First-principles data

According to PBEsol, a neutral magnesium-on-zirconium antisite (MgZr) (site 2 of 2) in Zr3MgN (space group Pmmm) (30-atom simulation cell) has a density of states within about 0.4 eV of the Fermi level of 0.650 states/eV per atom.

According to r²SCAN+D3(BJ)-ATM+SOC, 4Hb-TaSe2 (space group P63/mmc) has a density of states within about 0.4 eV of the Fermi level of 0.517 states/eV per atom.

According to MVS, WMoY5S12 (space group C2) (remark: doubtful: a missing or small moment may come from starting with too little spin, or none) has a density of states within about 0.4 eV of the Fermi level of 0.153 states/eV per atom.

At the mBEEF level, manganese incorporated on the silicon sublattice (MnSi) in Cr3Si-type Nb3Si (dopant: Mn, 25%) shows a density of states within about 0.4 eV of the Fermi level of 0.852 states/eV per atom.

At the PBEsol level, a neutral Sc-on-Co antisite in Sc2CoGa (space group P4/mmm) (32-atom cell) shows a density of states within about 0.4 eV of the Fermi level of 0.706 states/eV per atom, a spin polarisation near the Fermi level of 4.62 %, a net spin moment of the cell of 2.757 μB and a largest spin moment on one atom of 0.642 μB.

According to OFR2, a neutral gallium vacancy (VGa) (site 1 of 3) in Ga3InN2As2 (space group Pm) (32-atom simulation cell) has a density of states within about 0.4 eV of the Fermi level of 0.141 states/eV per atom.

According to r²SCAN-L, Ga3CuIr4 (space group Fmmm) has a density of states within about 0.4 eV of the Fermi level of 0.361 states/eV per atom.

At the r2SCAN level, SrCaPd4Sn2 (space group P-6m2) shows a density of states within about 0.4 eV of the Fermi level of 0.474 states/eV per atom.

At the LDA level, Ga substituting for Pt in Sr2PtPd3 (space group R-3m) (1 in 4) shows a density of states within about 0.4 eV of the Fermi level of 0.474 states/eV per atom.

At the revTPSS level, V2NbS6 (space group P-31m) shows a density of states within about 0.4 eV of the Fermi level of 0.592 states/eV per atom, a spin polarisation near the Fermi level of 42.46 % and a largest spin moment on one atom of 1.064 μB.

According to BEEF-vdW, AgNi4La2P3 (space group P-4m2) has a density of states within about 0.4 eV of the Fermi level of 0.567 states/eV per atom.

According to BEEF-vdW, Nb substituting for W in HfWC (space group P31m) (11.1% Nb) has a density of states within about 0.4 eV of the Fermi level of 0.503 states/eV per atom.

According to r²SCAN+SOC, germanium incorporated on the aluminum sublattice (GeAl) (site 1 of 3) in Al5In (space group P4/mmm) (1 in every 20 substituted) has a density of states within about 0.4 eV of the Fermi level of 0.390 states/eV per atom.

At the PBEsol level, GaYLa2N (space group P4/mmm) shows a density of states within about 0.4 eV of the Fermi level of 0.526 states/eV per atom.

According to WC, PtGe2 (space group Pnnm) has a density of states within about 0.4 eV of the Fermi level of 0.390 states/eV per atom.

According to HSE06, cadmium incorporated on the tin sublattice (CdSn) in Sn4AuPd (space group P4/mmm) (dopant: Cd, 6.25%) has a density of states within about 0.4 eV of the Fermi level of 0.345 states/eV per atom.